DFT results

hydroxylated m-HfO2(001) slab with 7.6 bridge-bonded OH per nm² of surface, surface Hf atom (bonded to 6 O, and to As of the adsorbate; 1.1 Å below the adsorbate-free surface's top heavy atom) beside intact adsorbed AsH3, coverage 0.95 × 10¹⁴ cm⁻² by r²SCAN+rVV10 -> shortest bond length Hf-O 1.98 Å, longest bond length Hf-O 2.23 Å, bond length Hf-As (to the adsorbate) 3.06 Å